Calculated properties

monoclinic InCdAgS3 in Cm by phonons at Γ and the response to a field (r2SCAN+rVV10) -> static dielectric constant εs (AMSET input) 9.6, effective PO phonon energy ħω_PO 33 meV
orthorhombic HgOHF in P2_12_12_1 by phonons at Γ and the response to a field (r2SCAN+rVV10) -> static dielectric constant εs (AMSET input) 8.8, effective PO phonon energy ħω_PO 38 meV
trigonal ordered Mg0.5Cd0.5Se0.5S0.5 in P3m1 by phonons at Γ and the response to a field (r2SCAN) -> static dielectric constant εs (AMSET input) 7.9, effective PO phonon energy ħω_PO 36 meV
rhombohedral ordered Cs0.5Na0.5GaH4 in R-3 by phonons at Γ and the response to a field (r2SCAN) -> static dielectric constant εs (AMSET input) 5.8, effective PO phonon energy ħω_PO 27 meV
La(CN2)F in Cmcm by phonons at Γ and the response to a field (r2SCAN) -> static dielectric constant εs (AMSET input) 14.5, effective PO phonon energy ħω_PO 47 meV
Ba3BiN in P63/mmc by phonons at Γ and the response to a field (r2SCAN) -> static dielectric constant εs (AMSET input) 34.5, effective PO phonon energy ħω_PO 21 meV
monoclinic ordered Cd0.5Zn0.5Te0.25Se0.75 in C2 by phonons at Γ and the response to a field (r2SCAN+rVV10) -> static dielectric constant εs (AMSET input) 10.1, effective PO phonon energy ħω_PO 26 meV
monoclinic ordered CuInTe0.5S1.5 in C2 by phonons at Γ and the response to a field (r2SCAN) -> static dielectric constant εs (AMSET input) 13.2, effective PO phonon energy ħω_PO 31 meV
AgZn2BO4 in I-42m by phonons at Γ and the response to a field (r2SCAN) -> static dielectric constant εs (AMSET input) 10.3, effective PO phonon energy ħω_PO 62 meV
CoPSe in Pbca by phonons at Γ and the response to a field (r2SCAN+rVV10) -> static dielectric constant εs (AMSET input) 22.4, effective PO phonon energy ħω_PO 49 meV
orthorhombic AlNa3P2 in Ibam by phonons at Γ and the response to a field (r2SCAN) -> static dielectric constant εs (AMSET input) 14.9, effective PO phonon energy ħω_PO 27 meV
trigonal ZrGe2O6 in P-31m by phonons at Γ and the response to a field (r2SCAN+rVV10) -> static dielectric constant εs (AMSET input) 19.8, effective PO phonon energy ħω_PO 83 meV
orthorhombic InLaO3 by phonons at Γ and the response to a field (r2SCAN) -> static dielectric constant εs (AMSET input) 24.5, effective PO phonon energy ħω_PO 57 meV
chalcopyrite MgSiAs2 by phonons at Γ and the response to a field (r2SCAN+rVV10) -> static dielectric constant εs (AMSET input) 10.8, effective PO phonon energy ħω_PO 44 meV
orthorhombic GeTe in Pnma by phonons at Γ and the response to a field (r2SCAN+D4) -> static dielectric constant εs (AMSET input) 21.2, effective PO phonon energy ħω_PO 20 meV
rhombohedral YTlTe2 in R-3m by phonons at Γ and the response to a field (r2SCAN+rVV10) -> static dielectric constant εs (AMSET input) 19.7, effective PO phonon energy ħω_PO 16 meV
tetragonal In2BeCd4Te8 in I-4m2, temperature: 300, bands: hse06, carriers: electrons, doping: 19 by phonons at Γ and the response to a field (r2SCAN+rVV10) -> static dielectric constant εs (AMSET input) 11.6, effective PO phonon energy ħω_PO 17 meV
orthorhombic HgMg2S3 in Fdd2 by phonons at Γ and the response to a field (r2SCAN+rVV10) -> static dielectric constant εs (AMSET input) 9.2, effective PO phonon energy ħω_PO 29 meV
InSiS3 in P-31m by phonons at Γ and the response to a field (r2SCAN) -> static dielectric constant εs (AMSET input) 10.9, effective PO phonon energy ħω_PO 32 meV
rhombohedral BeZn3S4 in R3m, temperature: 600, carriers: electrons, doping: 19 by phonons at Γ and the response to a field (r2SCAN+rVV10) -> static dielectric constant εs (AMSET input) 8.2, effective PO phonon energy ħω_PO 48 meV
Rb2MgTe2 in Ibam by phonons at Γ and the response to a field (r2SCAN+rVV10) -> static dielectric constant εs (AMSET input) 7.0, effective PO phonon energy ħω_PO 16 meV
orthorhombic AuZnCsSe2 in Cmme by phonons at Γ and the response to a field (r2SCAN) -> static dielectric constant εs (AMSET input) 9.6, effective PO phonon energy ħω_PO 12 meV
orthorhombic SrLiSb in Pnma by phonons at Γ and the response to a field (r2SCAN+rVV10) -> static dielectric constant εs (AMSET input) 16.2, effective PO phonon energy ħω_PO 21 meV
orthorhombic TaCuK2Se4 in Fddd by phonons at Γ and the response to a field (r2SCAN) -> static dielectric constant εs (AMSET input) 8.2, effective PO phonon energy ħω_PO 15 meV
tetragonal Ga4GeSb2Te in I-42m, temperature: 600, carriers: electrons, doping: 19 by phonons at Γ and the response to a field (r2SCAN+rVV10) -> static dielectric constant εs (AMSET input) 16.4, effective PO phonon energy ħω_PO 24 meV
MgHg3S4 in I-42m, temperature: 900, bands: hse06, carriers: electrons, doping: 19 by phonons at Γ and the response to a field (r2SCAN+rVV10) -> static dielectric constant εs (AMSET input) 16.3, effective PO phonon energy ħω_PO 21 meV
tetragonal ordered BeTe0.6Se0.4 in I-4m2 by phonons at Γ and the response to a field (r2SCAN+rVV10) -> static dielectric constant εs (AMSET input) 8.1, effective PO phonon energy ħω_PO 63 meV
monoclinic CdCu2SiTe2Se2 in C2, temperature: 600, bands: hse06, carriers: electrons, doping: 19 by phonons at Γ and the response to a field (r2SCAN) -> static dielectric constant εs (AMSET input) 12.1, effective PO phonon energy ħω_PO 21 meV
orthorhombic Hg2MgSe3 in Imm2 by phonons at Γ and the response to a field (r2SCAN+rVV10) -> static dielectric constant εs (AMSET input) 15.8, effective PO phonon energy ħω_PO 16 meV
La3AlTe6 in Cmc21 by phonons at Γ and the response to a field (r2SCAN+rVV10) -> static dielectric constant εs (AMSET input) 13.6, effective PO phonon energy ħω_PO 20 meV
TaRuSb in F-43m by phonons at Γ and the response to a field (r2SCAN) -> static dielectric constant εs (AMSET input) 29.7, effective PO phonon energy ħω_PO 35 meV
monoclinic SiTe2 in C2/c, temperature: 600, bands: hse06, carriers: electrons, doping: 19 by phonons at Γ and the response to a field (r2SCAN+rVV10) -> static dielectric constant εs (AMSET input) 11.1, effective PO phonon energy ħω_PO 21 meV